Q: What does G0W0@r2SCAN (with r2SCAN's spin-orbit coupling added) give for KCdAs [Pnma]?
A: The computed direct QP gap (G₀W₀+SOC) is 0.28 eV and the computed offset of the smallest direct gap above the band gap in G0W0 with SOC is 0.00 eV.